When a 2D form of rhombohedral GeSb2S2Te2 [R3m] (1-layer) is calculated with rSCAN (remark: doubtful), the electron affinity χ is 4.17 eV.
We ran DFT (PBEsol) on monoclinic In3AlGa4As8 [Pm] and found that its CBM effective mass is 0.03 m0.